DFT results

We ran G0W0 with spin-orbit coupling on TaAl15Zn6Li2O32 (space group R-3m, no. 166) and found that its calculated Eg is 4.05 eV.
We ran r2SCAN+rVV10 on ZnMnB2O6 (space group R-3, no. 148) and found that its total magnetic moment per atom is 0.00 Bohr magnetons per atom.
When ordered Hg0.5Cd0.5Te (space group P4_2/m, no. 84) is calculated with HSE06, the calculated smallest direct gap is 1.98 eV.
When Ir3B(0001) (space group P6_3/mmc, no. 194) is calculated with r2SCAN, the surface energy γ is 2.35 J/m^2.
We ran HSE06 on Hf2ZrGeO8 (space group I-42m) and found that its calculated smallest direct gap is 6.08 eV and its bandgap calculated with spin–orbit coupling (SOC) is 5.99 eV.
We ran r2SCAN+rVV10 on VCdO3Cl (space group Pnma, no. 62) and found that its total magnetic moment per atom is 0.00 Bohr magnetons per atom.
When UTh2Gd2O10(1 0 1) (space group Immm, no. 71) is calculated with r2SCAN, the ΔE_H* (anion site) is -1.11 eV.
When Ga3AsS3 (space group Cm, no. 8) is calculated with derived from HSE06, and from the study of doping limits (r2SCAN+rVV10, against HSE06's band edges), the energy difference between the n-type and p-type doping limits is 0.85 eV.
When Ta24Li5Se49 (space group P3m1, no. 156) is calculated with r2SCAN+rVV10, the total magnetic moment per atom is 0.00 Bohr magnetons per atom.
We ran r2SCAN on the neutral O vacancy (V_O) in TiMnO4 (space group Cmmm, no. 65) and found that its change in net spin moment caused by a single vacancy is 2 μB.
We ran r2SCAN on AlIn14Sb3As12(3 1 5) (space group P1, no. 1) and found that its surface energy γ is 0.55 J/m^2.
When GaNiGe(1 1 1) (space group F-43m, no. 216) (sites: 2) is calculated with RPA, on RPBE's structures, the CO adsorption energy E_ads calculated within the random-phase approximation (RPA) is -0.94 eV.
When BaGeC (space group Cmcm, no. 63) is calculated with r2SCAN, the total magnetic moment per atom is 0.00 Bohr magnetons per atom.
We ran HSE06 on AlInCs2O4 (space group C222_1, no. 20) and found that its heat of formation is -2.01 eV per atom.
We ran r2SCAN on MnCuS2 (space group R3m, no. 160) and found that its calculated Eg is 0.00 eV.
When ScSbO4 (space group P-421m) is calculated with r2SCAN+rVV10, the heat of formation is -2.61 eV per atom.